Q: What does RPBE//r2SCAN+rVV10 give for the reaction Al* + 3 HCOOH(g) → Al vacancy holding 3 H + Al(HCOO)3(g) at a top Al atom (originally bonded to 3 O) on bare α-Al2O3(0001) (1.37 nm² cell) (remark: r2SCAN+rVV10 missed its lab check on which materials etch)?
A: The overall energy of reaction per atom etched is -1.48 eV.

Task: estimate the r²SCAN result for the Si–Mg complex (SiGa–MgZn) in ZnGaInO₄ [P2/m, monoclinic] (Ga and Zn ordered in rows, charge +1, C1 symmetry, local vibrational mode: the highest of 4, mainly a stretch of O-Si) (remark: its lab check passed, but had no case like this).
Answer: Δω_harm (²⁸Si→³⁰Si at defect Si) -12.3 cm-1 and ¹⁶O → ¹⁸O isotope shift of the harmonic frequency for an O atom 1.63 Å from the defect Si atom -25.3 cm-1

Task: estimate the LAK on r2SCAN geometries result for an O atom (bonded to 1 In and 2 Ga at 1.86 to 2.09 Å) in amorphous In-Ga oxide (In:Ga = 1:1) (defect-free, quenched sample 3) (remark: such values missed their lab check; a learned potential made the glass; the sign means little, as η is near 1).
Answer: ¹⁷O NMR quadrupolar coupling parameter C_Q -3.75 MHz

Task: estimate the DD-PBE0 on HSE06 geometries result for the O–F complex (Oᵢ–Fᵢ) in 4H-SiC [P6₃mc, hexagonal] (4H polytype, charge 0, spin 1/2, about Cs symmetry, nucleus: F with 2 Si at 1.80 to 2.06 Å, part of the defect, 2.09 Å from the atom with the most spin) (remark: this charge is never the stable one).
Answer: a_iso(¹⁹F) 164 MHz, ¹⁹F dipolar hyperfine coupling T (A∥ = A_iso + 2T) 66.8 MHz and Voronoi spin population of the atom 0.040 electrons

Q: What does RPBE on rescaled r2SCAN geometries give for a freestanding 0.48-nm-diameter nanowire oriented along the [001] direction of Mo₂N [I4₁/amd, tetragonal] (12 atoms/cell, cell formula Mo₈N₄, 300 K, I ∥ wire axis) (remark: not checked against measurements)?
A: The ballistic conductance Gb with EF shifted by -0.2 eV is 2.27 G₀, the ballistic conductance Gb with EF shifted by -0.1 eV is 2.92 G₀, the ballistic conductance Gb with EF shifted by +0.1 eV is 2.89 G₀ and the ballistic conductance Gb with EF shifted by +0.2 eV is 3.85 G₀.

Q: What does PBEsol give for C substituting for Si at the coincidence interface of Si-terminated CoSi2(111) with Ta-terminated WC-type TaN(0001) (one solute atom per 0.86 nm², matched at 7:12 surface cells, rotated by 10.9°, TaN strained by -2.2% and -2.2%) (remark: the same calculation in r2SCAN missed its lab check; an idealized interface, with no sites tried inside the TaN; the conductor would break within itself first)?
A: The Δ(2γ_int) per solute atom in the Rice-Wang model, solute on the CoSi₂ fracture surface (negative = embrittling) is 1.60 eV.

Task: estimate the RPBE//rev-vdW-DF2 result for the dissociation step *CNC(CH₂)NC → *CH₂CNC + *CN on the (100) facet of CoSi terminated by both Co and Si.
Answer: forward barrier Ea,fwd, referenced to the adsorbed reactant 1.50 eV

Task: estimate the r2SCAN+rVV10 result for In(CH3)3/Ni(111) (clean surface) (associative (non-dissociative) adsorption at 1.20 nm⁻²) (remark: at best metastable, as a reacted form is lower in r2SCAN+rVV10).
Answer: distortion energy of the surface on adsorption 0.03 eV, energy cost of distorting the adsorbate from its free geometry to its adsorbed geometry 0.05 eV, adsorbate-slab interaction energy, excluding deformation energies -0.66 eV and change in nonlocal dispersion energy on adsorption -0.36 eV

Q: What does PBEsol give for the band of the symmetric C-H stretch of CH3 bonded to Si (3 modes per cell) at the reacting site after the step N-H* + SiMe3Cl → N-SiMe3* + HCl on (0001)-oriented β-Si₃N₄ with 6.0 NH₂ and 6.0 NH surface species per nm² (in-plane cell area of 1.5 nm²) (remark: not checked against measurements; the product may have lower forms; rough, from few k-points)?
A: The in-plane IR intensity per cell (x + y) is 22 km/mol.

Task: estimate the optB88-vdW//rev-vdW-DF2 result for the reaction CHCHCHCHCHCHCCH* → CHCHCHCHCCH* + C2H2* on Al-terminated θ-CuAl2(001) (remark: not checked against measurements).
Answer: ΔEr (each adsorbed species calculated separately) 0.14 eV

Q: What does r2SCAN+rVV10 give for antipolar orthorhombic HfO₂ (Pbca) with 12.5 cat.% La, 6.25 cat.% Ti and charge-compensating oxygen vacancies (3.12% of O sites) (0 GPa, Hf₂₆La₄Ti₂O₆₂ quasirandom supercell, single configuration) (remark: not checked against measurements)?
A: The pseudocubic lattice parameter, shortest axis is 5.064 Å, the intermediate edge length of the pseudocubic cell is 5.145 Å and the longest pseudocubic lattice constant is 5.244 Å.

Q: What does r2SCAN ΔSCF on r2SCAN+rVV10 geometries give for a C atom (bonded to 3 H and C) of intact adsorbed EtOH on clean GaN(101̄0) surface (1.01 nm⁻² coverage) (remark: not checked against measurements; at best metastable, as a reacted form is lower)?
A: The core-level C 1s binding-energy shift (relative to C bonded to 3 H and C in gaseous EtOH) is -0.68 eV, the initial-state part of the C 1s shift (relative to C bonded to 3 H and C in gaseous EtOH) is 0.71 eV and the final-state (screening) part of the C 1s shift (relative to C bonded to 3 H and C in gaseous EtOH) is -1.39 eV.

Q: What does r²SCAN give for H at an interstitial site (Hᵢ) in AlTiN₂ [I4₁/amd, tetragonal] (alternative low-energy site, H coordinated by 1 N, 1.00 Å from the nearest ideal N position) (remark: not checked against measurements)?
A: The relative energy (above r2SCAN's most stable site, which has H next to 2 Ti and 4 N and 2 Al; without zero-point energy) is 0.21 eV.

Q: What does HSE06 (relaxed in HSE06) give for an O vacancy in amorphous In2O3 (180-atom sample no. 5) (remark: a learned potential made the glass; not checked against measurements; the RPA puts such levels lower in energy)?
A: The +2/0 transition level depth below the conduction band edge, from the global-minimum site of each charge state is -0.70 eV.

Task: estimate the rev-vdW-DF2//r2SCAN+rVV10 result for the reaction [S]* + Zr(NMe2)4 → NMe2* + [S]Zr(NMe2)3* (Zr(NMe2)4 = tetrakis(dimethylamido)zirconium) at a full inhibitor layer of butanethiol (bound by BuSH → C4H9* + S* + ½ H2; 2.7 per nm²) on bare (110) face of tungsten (A = 1.48 nm² per cell) (remark: not checked against measurements; from a constrained structure, not a true saddle).
Answer: TS energy relative to separated reactants 0.44 eV and barrier height measured from the adsorbed state 0.96 eV

Task: estimate the r2SCAN-D4//PBE0-D3(BJ) result for the gas-phase reaction AlH2(Me-amd) → AlH2 + Me-amd (Me-amd: N,N'-dimethylacetamidinate) (remark: not checked against measurements).
Answer: heat of reaction, ΔH, at 298 K 477.2 kJ/mol

Task: estimate the CCSD(T)//ωB97X-D3(BJ) result for the reaction CrOBr(g) + e⁻ → CrBr⁺(g) + O⁻(g) + e⁻ (remark: not checked against measurements; some of this molecule's thresholds have a large triples correction).
Answer: thermodynamic energy threshold E_thr at 0 K 11.92 eV

Task: estimate the r2SCAN+rVV10//rev-vdW-DF2 result for Ru(PF₃)₃* → Ru(PF₃)₂* + PF₃* on Al-terminated RuAl(100) (remark: this method puts whole depositions too far uphill; an adsorbate has partly split).
Answer: ΔEr (each adsorbed species calculated separately) 0.43 eV

Q: What does PBE0-D3(BJ)//ωB97X-D3(BJ) give for gas-phase ligand exchange between BCl₃ and Al(CH₃)₃ to form BCl₂CH₃ and Al(CH₃)₂Cl (remark: not checked against measurements)?
A: The enthalpy of the singlet transition state relative to the separated reactants at 298 K is -4.5 kJ/mol.

Q: What does r2SCAN+rVV10 give for the reaction SiH3* → SiH2* + H* (decomposition of an adsorbed fragment; the group's H moves to a surface Si atom that is three or more bonds from its site, and its Si atom bonds to a surface Ge atom that is bonded to its site) at the two atoms of one dimer (Si-SiH3 and Ge-H) on otherwise clean Si(001)-2×1 (2.36 nm² cell) (remark: a bare dimer is flat rather than buckled in some state; a structure isn't fully relaxed; its electronic state is in doubt)?
A: The zero-point correction to the activation barrier is -0.05 eV.

Q: What does r2SCAN+rVV10//rev-vdW-DF2 give for NiAl3 [Pnma] (remark: not checked against measurements)?
A: The formation free energy at 200 °C including harmonic vibrational contributions is -0.391 eV per atom, the formation free energy at 300 °C including harmonic vibrational contributions is -0.388 eV per atom and the formation free energy at 400 °C including harmonic vibrational contributions is -0.385 eV per atom.

Q: What does B2GP-PLYP-D3(BJ)//ωB97X-D3(BJ) give for the gas-phase dissociation GaMe(OSiH3) → GaMe + SiH3O (remark: not checked against measurements)?
A: The BDE at 0 K is 3.27 eV.

Q: What does r²SCAN give for an O atom (bonded to 1 Ga and 3 Zn; 3.28 Å from the defect) at an O vacancy (charge 0; the missing O was bonded to 4 Zn; nearest metals Zn at 1.6 Å, Zn at 1.7 Å, Zn at 1.8 Å, Zn at 1.9 Å and Zn at 2.7 Å) in amorphous In-Ga-Zn-O (In:Ga:Zn = 1:3:6) (remark: such values missed their lab check; a learned potential made the glass)?
A: The ¹⁷O NMR quadrupolar coupling parameter C_Q is -2.55 MHz and the electric field gradient asymmetry parameter is 0.48.

Q: What does PBEsol ΔSCF on r2SCAN geometries give for the Ge–F complex (GeZr–FO) in monoclinic ZrO₂ [P2₁/c, monoclinic] (charge -1, on the O site with 3 Zr at 2.05 to 2.16 Å, atom: Ge with 4 O at 1.93 to 2.39 Å and 1 F at 2.38 Å, part of the defect) (remark: such values missed their lab check)?
A: The Ge 2p core-level binding energy shift relative to substitutional Ge on the Zr site in charge state 0 is -1.54 eV.